DFT results

## F3 Ga1 [R-3c]
BSE on r2SCAN results
X-ray linear dichroism (XLD) at the fluorine K edge: 0.33 Mb
BSE core-exciton binding energy of the first F K-edge peak: 0.9 eV